{"compound": "molybdenum", "space_group": "Im-3m", "system": "Ca_Mo at the (112) CTB", "method": "DFT-r2SCAN", "QTAIM charge of Ca in the site adjacent to the fault plane [e]": 1.08, "nearest-neighbour distance of Ca at the site closest to the fault plane [angstrom]": 2.834, "Bader charge of Ca far from the fault [e]": 1.05, "d_NN(Ca) far from the fault [angstrom]": 2.804, "relaxation volume far from the fault [Å^3]": 6.1}
{"compound": "InGaZnO4 (amorphous, quench rate = 3 K/ps)", "system": "O atom (bonded to 1 In and 2 Ga; 3.20 Å from the defect) at an O vacancy (charge +2; the missing O was bonded to 3 In; nearest metals In at 1.9 Å, In at 2.3 Å, In at 2.3 Å, Ga at 3.0 Å and Ga at 3.5 Å)", "method": "DFT-r2SCAN", "remark": "not checked against measurements; a learned potential made the glass; without the cell's charged background, about 0.2 eV higher per unit of positive charge; with the core hole its sign may differ", "O 1s binding energy shift without final-state effects, relative to the O average in the defect-free film [eV]": 0.19, "O 1s binding energy shift in the initial-state approximation, relative to the same atom without the defect [eV]": 0.39}
{"compound": "elementary step CCHCCO* + * → CCHC* + CO* on Ru(10-11)", "method": "r²SCAN+rVV10//rev-vdW-DF2", "remark": "not checked against measurements", "reaction energy relative to isolated adsorbed species, without coadsorbate interactions [eV]": -0.90}
{"compound": "AlCl3 adsorbed on an α-cristobalite SiO2(101) slab carrying 4.9 Si-CH3 per nm²", "system": "coverage 0.61 per nm², intact", "method": "RPBE-D3//r²SCAN+rVV10", "remark": "not checked against measurements", "binding energy relative to ½ Al2Cl6 (negative = more stable than ½ Al2Cl6) [eV]": -0.03}
{"compound": "BAs", "space_group": "F-43m", "system": "slip by 1/2[1-10] on (111), in the shuffle set, with 2×10²⁰ free holes per cm³", "method": "HSE06 on r²SCAN geometries", "remark": "not checked against measurements", "unstable stacking fault energy γ_usf with relaxation only normal to the slip plane [mJ/m²]": 3324}
{"compound": "Ir(100) slab with a single F-for-Ir substitution at 3.8 Å depth", "method": "rev-vdW-DF2", "remark": "this method missed its lab check on pure metals; the real surface reconstructs, unlike this one", "substitution energy of F for Ir (F referenced to gas-phase HF minus ½ H2, Ir to solid Ir) [eV]": 4.39}
{"compound": "a-InGaZnO (In:Ga:Zn = 5:1:3)", "system": "O atom (bonded to 3 In and 1 Zn at 1.98 to 2.39 Å), defect-free, quenched sample 2", "method": "DFT-r2SCAN", "remark": "such values missed their lab check; a learned potential made the glass", "NQCC C_Q for ¹⁷O [MHz]": 2.97, "asymmetry η_Q of the quadrupole coupling tensor": 0.81}
{"compound": "amorphous In-Zn oxide (In:Zn = 1:5)", "system": "O atom (bonded to 1 In and 3 Zn; 3.59 Å from the defect) at an O vacancy holding one H (charge -1; as H on metal; the missing O was bonded to 4 Zn; nearest metals Zn at 1.8 Å, Zn at 1.9 Å, Zn at 2.1 Å, Zn at 2.7 Å and Zn at 3.1 Å)", "method": "HSE06 on r²SCAN geometries", "remark": "such values missed their lab check; a learned potential made the glass; it may ionize in a larger cell; metals trap two of the electrons, and in HSE06 such forms are almost never as stable as charge +1", "NQCC C_Q for ¹⁷O [MHz]": -3.07}
{"compound": "PdAl", "space_group": "P213", "system": "vacancy-mediated Pd self-diffusion jump, 3 Å jump with fractional vector 0.2, -0.3, 0.5", "method": "DFT-PBEsol", "remark": "not checked against measurements", "migration energy E_m [eV]": 2.02}
{"compound": "LiLaBi2", "space_group": "P4/nmm", "system": "r2SCAN structure", "method": "DFT-HSE06", "remark": "without dispersion, so weakly bound layers or chains may lie too far apart", "areal ballistic conductance for transport normal to the (001) plane [×10¹⁵ S/m²]": 0.0826, "areal ballistic conductance for transport normal to the (100) plane [×10¹⁵ S/m²]": 0.315, "areal ballistic conductance for transport normal to the (110) plane [×10¹⁵ S/m²]": 0.277, "areal ballistic conductance for transport normal to the (101) plane [×10¹⁵ S/m²]": 0.294, "areal ballistic conductance for transport normal to the (111) plane [×10¹⁵ S/m²]": 0.267}
{"compound": "C at the Σ7 (111) twist grain boundary in fcc Cu", "system": "one solute atom per 1.16 nm²", "method": "RPBE", "remark": "the same calculation in r2SCAN missed its lab check", "ΔE_seg for the lowest-energy segregation site, bulk Cu interstitial reference (negative = attractive) [eV]": -0.46}
{"compound": "gaseous ZnCl(hmds)", "system": "name: (bis(trimethylsilyl)amido)chlorozinc", "method": "binary-encounter-Bethe (BEB) theory on Hartree-Fock orbitals with an ωB97M-V threshold", "remark": "not checked against measurements", "k_iz (Maxwellian, T_e = 2 eV) [m³/s]": 5.4e-16, "k_iz (Maxwellian, T_e = 3 eV) [m³/s]": 4.9e-15, "k_iz (Maxwellian, T_e = 5 eV) [m³/s]": 3.5e-14, "k_iz (Maxwellian, T_e = 10 eV) [m³/s]": 2e-13}
{"compound": "gas-phase reaction HCOOH → CO2 + H2", "method": "transition-state theory on ωB97M-V//PBE0-D3(BJ) with Lindemann falloff", "remark": "this method missed its lab check on main-group rates", "base-10 logarithm of the reaction rate constant in s⁻¹ at 300 °C in N2 at 100 Pa": -13.9}
{"compound": "an isolated pair of neutral Cl and Nb atoms", "system": "lowest electronic state found, relative to the separate atoms", "method": "scalar-relativistic PBE0", "remark": "not checked against measurements", "pair potential V(r) at r = 0.25 Å [eV]": 7610.2, "pair potential V(r) at r = 0.3 Å [eV]": 4996.9, "pair potential V(r) at r = 0.35 Å [eV]": 3481.9, "pair potential V(r) at r = 0.4 Å [eV]": 2472.8, "pair potential V(r) at r = 0.45 Å [eV]": 1757.8, "pair potential V(r) at r = 0.5 Å [eV]": 1283.5}
{"compound": "gas-phase dissociative electron attachment e⁻ + ZrCp(NH2)2 → Zr(NH2)2⁻ + Cp", "method": "B2GP-PLYP-D3(BJ)//ωB97X-D3(BJ)", "remark": "not checked against measurements; spin-contaminated", "thermodynamic threshold energy at 0 K [eV]": 4.28}
{"compound": "anatase TiO2 with 1 Sr for Ti and 1 O vacancy in 16 formula units", "system": "lowest arrangement found, stress-free, space group Pm, the ideal anatase cell's axes a ≤ b", "method": "DFT-PBEsol", "remark": "not checked against measurements; includes local shifts around the defects", "mean Ti polar displacement ⟨u_a⟩ [angstrom]": 0.015, "average polar displacement of Ti along b [angstrom]": 0.000, "mean Ti polar displacement ⟨u_c⟩ [angstrom]": 0.036}
{"compound": "aluminium", "space_group": "Fm-3m", "system": "Sb at a substitutional site", "method": "r²SCAN + defect scattering theory", "residual resistivity per atomic percent in the dilute limit [μΩ cm per at.%]": 1.20}
{"compound": "zinc-blende Si0.5Ge0.5", "space_group": "F-43m", "system": "Ta-on-Si substitution, an ordered alloy, net spin 1 μB at charge 0 and 2 μB at charge -1", "method": "DD-r²SCAN", "remark": "such values missed their lab check", "classical (Franck-Condon) emission energy for radiative electron capture at charge 0 [eV]": 0.50, "vertical electron photoionization energy of the defect in charge state -1 [eV]": 0.56, "E_em for hole capture at q = -1 (vertical, if radiative) [eV]": 0.54, "vertical photoionization energy for hole emission from charge state 0 [eV]": 0.60}
{"compound": "α-In2Se3-type monolayer of Ga2Se3 in its polar form", "system": "the polar form is taken with its fourfold metal below and sixfold above, in an applied vertical field D/ε0, positive upward, atoms held fixed, steps are vacuum above minus below, without the applied field's own drop", "method": "DFT-PBEsol", "remark": "not checked against measurements", "Δφ (D/ε_0 = -2 V/nm) [mV]": -2813.9, "Δφ (D/ε_0 = -1 V/nm) [mV]": -1995.6, "Δφ (D/ε_0 = -0.4 V/nm) [mV]": -1504.4, "Δφ (D/ε_0 = 0 V/nm) [mV]": -1176.9, "Δφ (D/ε_0 = 0.4 V/nm) [mV]": -849.4, "Δφ (D/ε_0 = 1 V/nm) [mV]": -357.9}
{"compound": "a-InGaZnO (In:Ga:Zn = 1:1:2)", "system": "O atom (bonded to 2 In and 2 Zn; 2.66 Å from the defect) at an O vacancy holding two H (charge +2; as one H on metal and a hydroxyl; the missing O was bonded to 3 In and 1 Zn; nearest metals Zn at 1.9 Å, In at 2.0 Å, In at 2.3 Å, In at 2.9 Å and Zn at 3.7 Å)", "method": "DFT-r2SCAN", "remark": "not checked against measurements; a learned potential made the glass; without the cell's charged background, about 0.2 eV higher per unit of positive charge; with the core hole its sign may differ", "O 1s binding energy shift without final-state effects, relative to the O average in the defect-free film [eV]": 0.82, "O 1s binding energy shift in the initial-state approximation, relative to the same atom without the defect [eV]": 0.58}
{"compound": "CH2NC(a) → CH2(a) + CN(a), CoAl(110), Al/Co termination", "method": "r²SCAN+rVV10//rev-vdW-DF2", "remark": "not checked against measurements; the slab's lower magnetic state isn't used", "reaction energy relative to isolated adsorbed species, without coadsorbate interactions [eV]": -0.77}
{"compound": "amorphous TiO2 with 4.1 OH per 100 Å² of surface", "system": "reaction MoCl5 → MoCl4* + Cl* at a full inhibitor layer of aniline (bound by aniline + OH* → C6H6N* + H2O; 2.7 per nm²), 1.46 nm² cell", "method": "optB88-vdW//r²SCAN+rVV10", "remark": "not checked against measurements; one patch of a glass that a learned potential made", "transition-state energy relative to the separated reactants [eV]": -1.16, "transition-state destabilization by the inhibitor (positive if raised), inhibited minus uninhibited surface at their respective best sites [eV]": 0.14}
{"compound": "the aqueous cleavage of the Ga-N bond of [Ga(OH)3-NH2]⁻ (a cluster model of GaN in an alkali) by HCl", "system": "3 further explicit waters, etchant at 1 mol/L, its parts already together, a path on which the metal first binds the new group", "method": "ωB97M-V/C-PCM//B3LYP-D4", "remark": "this method missed its lab check; the metal has fewer neighbors than in many solids, so may react far more easily than its film; the metal may hold too few waters; ωB97M-V's barriers on metals are below measured ones", "maximum Gibbs energy rise from the reactants or any minimum to a later transition state at 25 °C [kJ/mol]": 27.1, "lg(k/s⁻¹) per bond from Eyring theory at 25 °C and c(preassociated etchant) = 1 mol/L": 8.0}
{"compound": "aqueous reaction SiF3-CH3 + H2O (Si–C cleavage, low-k organosilicate cluster model)", "system": "no further explicit waters, etchant at 1 mol/L, direct path with no adduct", "method": "ωB97M-V/SMD//B3LYP-D4", "remark": "this method missed its lab check", "E_el(reactant complex) − E_el(separated reactants) [kJ/mol]": -6.1, "electronic energy of the transition state relative to the separated reactants (Si-O forms, Si-C breaks and H transfer) [kJ/mol]": 172.3, "ΔE_el(separated reactants → product complex) [kJ/mol]": -80.9}
{"compound": "bare Cu(110) as against amorphous SiO2 with 4.1 × 10¹⁴ OH/cm²", "system": "initial uptake of HfCl4 with no inhibitor, precursor at 10 Pa", "method": "transition-state theory on r²SCAN+rVV10 (no better than guessing on published processes)", "remark": "this method missed its lab check on sticking probabilities; first steps on ideal surfaces, not a film's selectivity; one patch of a glass that a learned potential made; the slab has a lower form; this approach missed its lab check on selectivity; uptake on Cu(110) may be too high", "log10 of the uptake selectivity for Cu(110) over SiO2 (ratio of rates) at 150 °C": 0.0, "log10 of the uptake selectivity for Cu(110) over SiO2 (ratio of rates) at 250 °C": 0.0, "log10 of the uptake selectivity for Cu(110) over SiO2 (ratio of rates) at 350 °C": 0.0}
{"compound": "Pt(MeCp)Me3 adsorbed on bare monoclinic ZrO2(-111)", "system": "coverage 0.75 per nm², intact", "method": "r²SCAN+rVV10", "Bader net charge on the adsorbed molecule or its fragments [e]": 0.04, "adsorbate-induced shift of the vacuum level [eV]": -0.79}
{"compound": "fluorite calcium difluoride", "system": "W at an interstitial site", "method": "DFT-HSE06", "remark": "a lower state may be missing; the guest may have taken a host atom's site; spin-orbit coupling matters here, and is left out; less sure for a partly filled d or f shell; an unsure finite-size correction; the carriers may be the host's own; a charge may not be stable; the host's gap may be too narrow; this method missed its lab check", "E(5+/4+) - E_VBM [eV]": 1.51, "E_CBM - E(5+/4+) [eV]": 7.93}
{"compound": "amorphous Ga-Zn-O with Ga:Zn = 1:5", "system": "O vacancy (charge +1)", "method": "DFT-r2SCAN", "remark": "not checked against measurements; a learned potential made the glass; such forms are almost never the stable ones; some sites may ionize in a larger cell; some sites aren't minima in HSE06", "standard deviation of the full EPR spectrum due to In, Ga and H hyperfine coupling, averaged over 30 sites [mT]": 29.4, "total In, Ga and H hyperfine broadening of the ESR signal (1σ), lowest of 30 sites [mT]": 0.2, "standard deviation σ of the entire electron paramagnetic resonance spectrum due to indium, gallium and hydrogen hyperfine splittings, largest of 30 sites [mT]": 80.8, "standard deviation (1σ) across 30 sites of the overall rms ESR linewidth from In, Ga and H hyperfine coupling [mT]": 29.5}
{"compound": "GaAs", "space_group": "F-43m", "system": "Fe on Ga's site at the Ga core of the 90° Shockley partial, Burgers vector 1/6⟨112⟩, line along ⟨110⟩, glide plane (111), core structure: glide set, with the double-period reconstruction, one defect per 16.0 Å of line", "method": "HSE06 on r²SCAN geometries", "remark": "not checked against measurements", "thermodynamically stable defect charge state at the core, midgap Fermi level [e]": -1, "lowest-formation-energy charge state in the bulk crystal, E_F at midgap [e]": -1, "Fermi level above the bulk VBM at which the defect in the bulk changes between charge states 0 and -1 [eV]": 0.36}
{"compound": "aqueous-phase ligand substitution [BiF2(H2O)5]⁺ + F⁻ → [BiF3(H2O)2] + 3 H2O", "method": "DLPNO-CCSD(T)/CBS//B3LYP-D4 plus ωB97M-V/SMD solvation with no outer waters", "remark": "the same calculation in ωB97M-V/SMD missed its lab check; the method's mean absolute error on like measurements is 9.5 log units", "log10 K_assoc at T = 25 °C": 22.2}
{"compound": "the gas-phase reaction Ru(C2H5)Cp(CO)2 + Si(O)(OSiH3)3 → Ru(C2H4)Cp(CO)2 + Si(OH)(OSiH3)3", "system": "second reactant: a molecular model of a non-bridging oxygen, which is an Si-O radical; surface modeled: silica", "method": "r²SCAN-D4//ωB97X-D3(BJ)", "remark": "not checked against measurements", "enthalpy of reaction at 298 K [kJ/mol]": -131.3}
{"compound": "amorphous Si3N4 surface with 4.3 NH2 nm⁻² and 4.3 NH nm⁻²", "system": "reaction NH2* + tBuCOOH → O2CtBu* + NH3 (tBuCOOH = pivalic acid), 1.16 nm² cell", "method": "optB88-vdW//r²SCAN+rVV10", "remark": "not checked against measurements; its edge-sharing tetrahedra may be unusually reactive; one patch of a glass that a learned potential made; the slab has a lower form", "ΔE_rxn (separated reactants → adsorbed products) [eV]": -1.14, "ΔE_r for non-interacting reactants going to non-interacting products [eV]": -0.74, "reaction energy including product desorption, relative to the separated reactants, with the surface annealed [eV]": -0.88, "ΔE_des (gaseous product) [eV]": 0.40}